DFT results

DFT-LDA gives HfNb2C3 (#12) an average DOS within approximately ±0.4 eV of the Fermi level of 0.321 states/eV per atom.
r2SCAN meta-GGA gives MoV3O8 (C2/m) (-0.75% biaxial strain in the (001) plane) an average DOS within approximately ±0.4 eV of the Fermi level of 0.402 states/eV per atom, a spin polarization near the Fermi level of 93.31 %, a largest atomic spin magnetic moment of 1.194 Bohr magnetons, a strain energy of 1.105 meV/atom and a ⟨σ∥⟩ (tension positive) of -2.225 GPa.
DFT (PBEsol) predicts that Ta3NbNi8 (#156) has an average DOS within approximately ±0.4 eV of the Fermi level of 1.262 states/eV per atom.
DFT (PBE) predicts that Ta4Nb3C7 (#166) (+1% biaxial strain parallel to (0001)) has an average DOS within approximately ±0.4 eV of the Fermi level of 0.343 states/eV per atom, a strain energy of 4.234 meV/atom and a ⟨σ∥⟩ (tension positive) of 5.893 GPa.
DFT-LDA predicts that TaSi2C3 (#156) has an average DOS within approximately ±0.4 eV of the Fermi level of 0.267 states/eV per atom.
PBE+D3(BJ) gives AlB5As6 (#38) (remark: doubtful) an average DOS within approximately ±0.4 eV of the Fermi level of 0.072 states/eV per atom.
r2SCAN meta-GGA predicts that RuCoIrPtSi8 (#25) ((001)-plane biaxial strain: +2.4%, cell clamped out of plane) has an average DOS within approximately ±0.4 eV of the Fermi level of 0.299 states/eV per atom, a strain energy of 20.67 meV/atom and a ⟨σ∥⟩ (tension positive) of 9.062 GPa.
LAK predicts that Nb3VO8 (#65) (+2.4% axial strain in the [001] direction) has an average DOS within approximately ±0.4 eV of the Fermi level of 0.436 states/eV per atom, a spin polarization near the Fermi level of 35.43 % and a largest atomic spin magnetic moment of 2.232 Bohr magnetons.
DFT (PBEsol) predicts that Ta3Co8Al (C2/m) (at 3 GPa) has an average DOS within approximately ±0.4 eV of the Fermi level of 0.621 states/eV per atom.
revTPSS gives BaPb3 (#166) an average DOS within approximately ±0.4 eV of the Fermi level of 0.514 states/eV per atom.
DFT (PBEsol) gives TaVN2 (Amm2) an average DOS within approximately ±0.4 eV of the Fermi level of 0.156 states/eV per atom.
optB88-vdW gives WV2ReS8 (#187) an average DOS within approximately ±0.4 eV of the Fermi level of 0.451 states/eV per atom, a spin polarization near the Fermi level of -10.38 % and a largest atomic spin magnetic moment of 0.741 Bohr magnetons.
PBE+D3(BJ) predicts that Hf2S2TeSe (P3m1) has an average DOS within approximately ±0.4 eV of the Fermi level of 0.163 states/eV per atom.
DFT (PBEsol) predicts that HfZr2NbO8 (P-4m2) (-1.5% biaxial strain in the (110) plane) (remark: doubtful) has an average DOS within approximately ±0.4 eV of the Fermi level of 0.250 states/eV per atom.
DFT (PBE) predicts that TaNb (P4/mmm) has an average DOS within approximately ±0.4 eV of the Fermi level of 1.383 states/eV per atom and an energy relative to the P4/nmm ordering with 25% unlike pairs of 0.858 meV/atom.
GFN1-xTB (tight binding) gives NbW3S7Se (#6) (+0.75% axial strain in the [010] direction) an average DOS within approximately ±0.4 eV of the Fermi level of 0.327 states/eV per atom, a strain energy of 0.534 meV/atom and a σ_uniaxial (tensile > 0) of 1.189 GPa.
DFT (PBE) gives Hf2ZrNbO8 (Pmm2) (+1.5% biaxial strain in the (001) plane, other dimensions held) (remark: doubtful) an average DOS within approximately ±0.4 eV of the Fermi level of 0.254 states/eV per atom.
DFT (PBEsol) predicts that CuIn5O8 (F-43m) (+1.5% uniaxial strain along [001]) has an average DOS within approximately ±0.4 eV of the Fermi level of 0.216 states/eV per atom.
r2SCAN meta-GGA gives Ag5CuSn2 (#6) (uniaxial strain ∥ [010]: +2%, transverse dimensions constant) an average DOS within approximately ±0.4 eV of the Fermi level of 0.264 states/eV per atom, a strain energy of 3.135 meV/atom and a σ_uniaxial (tensile > 0) of 2.519 GPa.
DFT-LDA gives cobalt triphosphide (#204) ((111)-plane biaxial strain: +1.5%, cell clamped out of plane) (remark: doubtful) an average DOS within approximately ±0.4 eV of the Fermi level of 0.060 states/eV per atom.
DFT (PBEsol) predicts that Co5O8 (#216) (remark: doubtful) has an average DOS within approximately ±0.4 eV of the Fermi level of 0.666 states/eV per atom and a spin polarization near the Fermi level of -55.01 %.
r2SCAN meta-GGA gives cesium silver antimony bromide (#123) (33% unlike-species pairs, P4/mmm ordering) an average DOS within approximately ±0.4 eV of the Fermi level of 0.108 states/eV per atom.
DFT-LDA predicts that AuScTe2 (#187) (external pressure of 2 GPa) has an average DOS within approximately ±0.4 eV of the Fermi level of 0.432 states/eV per atom.
r2SCAN+rVV10 gives Sr3HfMn2O9 (#99) (-0.75% biaxial strain parallel to (001)) an average DOS within approximately ±0.4 eV of the Fermi level of 0.271 states/eV per atom and a largest atomic spin magnetic moment of 2.760 Bohr magnetons.
r2SCAN meta-GGA gives HfTaTi2O8 (Pmmm) (-1% biaxial strain in the (001) plane) an average DOS within approximately ±0.4 eV of the Fermi level of 0.350 states/eV per atom, a spin polarization near the Fermi level of 48.85 %, a largest atomic spin magnetic moment of 0.463 Bohr magnetons, a strain energy of 4.569 meV/atom and a ⟨σ∥⟩ (tension positive) of -6.164 GPa.
r2SCAN meta-GGA predicts that Ti2Ta2NbVC6 (#38) (uniaxial strain ∥ [001]: -4.5%, transverse dimensions constant) has an average DOS within approximately ±0.4 eV of the Fermi level of 0.361 states/eV per atom, a strain energy of 48.65 meV/atom and a σ_uniaxial (tensile > 0) of -35.73 GPa.
DFT (PBE) predicts that Ti6CN5 (C2/m) has an average DOS within approximately ±0.4 eV of the Fermi level of 0.364 states/eV per atom.
r2SCAN meta-GGA predicts that Nb3WO8 (#12) (-2.25% biaxial strain parallel to (001)) has an average DOS within approximately ±0.4 eV of the Fermi level of 0.400 states/eV per atom, a strain energy of 11.16 meV/atom and a ⟨σ∥⟩ (tension positive) of -6.974 GPa.
DFT-LDA gives NbW3SSe7 (#156) (+2% axial strain in the [1-100] direction) (remark: doubtful) an average DOS within approximately ±0.4 eV of the Fermi level of 0.214 states/eV per atom.
DFT (PBE) predicts that Hf3Ta2WN6 (#174) (uniaxial strain ∥ [1-100]: +3.6%, transverse dimensions constant) has an average DOS within approximately ±0.4 eV of the Fermi level of 0.243 states/eV per atom, a strain energy of 21.08 meV/atom and a σ_uniaxial (tensile > 0) of 15.51 GPa.
r2SCAN meta-GGA gives B13Ge2 (#166) an average DOS within approximately ±0.4 eV of the Fermi level of 0.134 states/eV per atom.
DFT (PBE) gives Co5Pd3Si2Ge2 (Pmm2) (at 4.5 GPa) an average DOS within approximately ±0.4 eV of the Fermi level of 0.766 states/eV per atom, a spin polarization near the Fermi level of -17.10 % and a largest atomic spin magnetic moment of 0.603 Bohr magnetons.